Computed values

hydrogen-terminated germanium (111) with one Ge-H bond per top-layer atom, etch step (*Ge)Ge(OH)3 + HF(g) → *GeH + GeF(OH)3(g) (HF breaking the last Ge-Ge back bond), in-plane cell area of 1.25 nm² by r²SCAN+rVV10 (remark: its k-points omit Γ, so the gap may be too wide) -> position of the slab's lowest empty electronic level after the step and loss of any gaseous product (vacuum level set to zero) -3.20 eV
H/Si(100)-(2×1) with one H at each end of every dimer, reaction Si-H* + GaEt3 → Si-Et* + GaHEt2 (ligand's swap with surface hydrogen), simulation cell of area 1.18 nm² by r²SCAN+rVV10 (remark: its k-points omit Γ, so the gap may be too wide) -> slab ε_LUMO referenced to the vacuum level (after the step, any evolved gas removed) -3.37 eV
(101) surface of α-cristobalite SiO2 with 4.9 Q³ silanols per nm², reaction Ga-O-H* + LaCp3 → Ga-O-La(C5H5)2* + CpH (next cycle's ligand exchange; following O-H* + GaMe3 → O-GaMe2* + CH4 and then O-GaMe2* + H2O → O-GaMe(OH)* + CH4 and then O-GaMe(OH)* + H2O → O-Ga(OH)2* + CH4; the grafted Ga is bonded to one O and one OH of the surface), simulation cell of area 1.63 nm² by HSE06-D3(BJ)//r²SCAN+rVV10 (remark: the reference surface relaxed to a lower form; the starting fragment isn't quite the equation's) -> slab ε_LUMO referenced to the vacuum level (after the step, any evolved gas removed) -1.66 eV
hydroxylated α-Al2O3(0001), with 15.3 bridging OH per nm², reaction O-AlMe(OiPr)* + N2O → O-Al(OMe)(OiPr)* + N2 (oxidant's insertion; following O-H* + AlMe2(OiPr) → O-AlMe(OiPr)* + CH4; the grafted Al is bonded to one O and one OH of the surface), 1.37 nm² cell by HSE06-D3(BJ)//r²SCAN+rVV10 -> slab ε_LUMO referenced to the vacuum level (after the step, any evolved gas removed) -0.97 eV
(0001) face of β-Si3N4 carrying 6.0 Si–H and 6.0 NH per nm², etch step (*N)2(*NH)SiH + HF(g) + HF(g) → (*N)2SiHF···*NH2 + HF(g) (HF adding across the Si-N back bond (to *NH), with a second HF as the proton's relay), in-plane cell area of 1.50 nm² by HSE06-D3(BJ)//r²SCAN+rVV10 -> position of the slab's lowest empty electronic level after the step and loss of any gaseous product (vacuum level set to zero) -1.07 eV